Calculations on rhombohedral MgBe₄S₂Se₃ (space group R3m) with HSE06 yield a theoretical E_gap of 3.53 eV.
Calculations on cubic HfPtSi (space group F4̄3m) (P = 2.5 GPa) with GLLB-SC yield a theoretical E_gap of 1.67 eV.
With SOGGA11, we obtain for Sc2InP (space group C2/m) a theoretical E_gap of 0.00 eV.
With PBEsol, we obtain for tetragonal BaCaZn (space group P4/mmm) a theoretical E_gap of 0.00 eV.
Calculations on tetragonal BeZn₂CdTe₄ (space group P4̄2m) with PBEsol yield a theoretical E_gap of 1.37 eV.
Calculations on orthorhombic TiCu₃ (space group Pmmn) (ε_[010] = -1%, uniaxial) with OFR2 yield a theoretical E_gap of 0.00 eV.
With M11, we obtain for rhombohedral AlBN₂ (space group R3m) (uniaxial ε_[0001] = +1.6%, ε_⊥ = 0) a theoretical E_gap of 9.59 eV.
With PBEsol+DMFT, we obtain for ZrRhAu2 (space group P4/mmm) a theoretical E_gap of 0.00 eV.
With rVV10, we obtain for rhombohedral ScGaSb₂Te₆ (space group R3m) a theoretical E_gap of 0.00 eV.
Calculations on tetragonal MgSc₂SiO₆ (space group I4/m) with TASK yield a theoretical E_gap of 3.76 eV.
With r2SCAN+D3(BJ), we obtain for cubic Sr₃AsBr₃ (space group Pm3̄m) a theoretical E_gap of 1.84 eV.
With mTASK, we obtain for LaYCo (space group Immm) (+0.8% uniaxial strain along [100]) a theoretical E_gap of 0.00 eV.
With PBEsol, we obtain for monoclinic Cs₂MoO₂S₂ (space group C2/c) ((001) in-plane biaxial strain of -3.6%) a theoretical E_gap of 2.19 eV.
With PBEsol, we obtain for tetragonal PbGaAlS₄ (space group P4/nbm) a theoretical E_gap of 1.51 eV.
Calculations on trigonal SrCa₂Sb₂ (space group P3̄m1) (in the SrCa₂As₂ lattice) with N12-SX yield a theoretical E_gap of 1.55 eV.
With HSE06, we obtain for tetragonal BaMgAl₃ (space group I4̄m2) (uniaxial ε_[100] = +2%, ε_⊥ = 0) a theoretical E_gap of 0.00 eV.
Calculations on monoclinic B₃AlN₄ (space group Cm) with optB88-vdW yield a theoretical E_gap of 2.04 eV.
With DD-PBE0, we obtain for orthorhombic RbNa₂H₃ (space group Immm) a theoretical E_gap of 5.53 eV.
Calculations on cubic AlVO₄ (space group F4̄3m) ((001) in-plane biaxial strain of -2%) with PBEsol yield a theoretical E_gap of 3.34 eV.
Calculations on triclinic Rb₂Na₂ZrS₃Se (space group P1) with HSE06 yield a theoretical E_gap of 3.78 eV.
Calculations on PtCu2Sn2 (space group P-6m2) with rVV10 yield a theoretical E_gap of 0.00 eV.
When unstrained NbS2 (2H, P63/mmc) is measured, the band gap is 0 eV (a metal, no gap). With HSE06+D3(BJ), we obtain for 3R-NbS₂ (strained +1.5% in shear between [112̄0] and [0001]) a theoretical E_gap of 0.00 eV.
Calculations on monoclinic InAl₂Te₃ (space group C2/m) with LDA yield a theoretical E_gap of 1.20 eV.
With HSE06, we obtain for orthorhombic Zn₂SnO₄ (space group Cmmm) a theoretical E_gap of 2.48 eV.
With PBEsol, we obtain for tetragonal BaCu₂GaS₄ (space group I4̄2m) a theoretical E_gap of 0.00 eV.
Calculations on orthorhombic Sr₂AgAuCu₂Si₄ (space group C222) with MS1 yield a theoretical E_gap of 0.00 eV.
In the lab, SiO2 (hexagonal, P3121) shows a band gap of 8.9 eV (direct). With PBEsol, we obtain for orthorhombic SiO₂ (space group Pna2₁) a theoretical E_gap of 5.69 eV.
Measurements on In0.5Al0.5N (alloy, wurtzite, P63mc) find an optical gap of 2.56 eV (film, sputtered on sapphire, degenerate n-type 10^20-10^21 cm-3, Burstein-Moss shifted). With PBEsol, we obtain for trigonal ordered In₀.₅Al₀.₅N (space group P3m1) (uniaxial ε_[11̄00] = +1.6%, ε_⊥ = 0) a theoretical E_gap of 0.88 eV.
With vdW-DF2, we obtain for LaAgOSe (space group P4/nmm) (+2% uniaxial strain along [001]) a theoretical E_gap of 1.02 eV.
Calculations on rhombohedral AuRhS₂ (space group R3̄m) with HSE06 yield a theoretical E_gap of 1.68 eV.
Calculations on hexagonal Ti₄Cd₃ (space group P6/mmm) with PBEsol+DMFT yield a theoretical E_gap of 0.00 eV.
Calculations on orthorhombic AgSbSe (space group Pnma) with B1WC (remark: doubtful: the gap is so narrow that the bands may be crossed or inverted) yield a theoretical E_gap of 0.14 eV.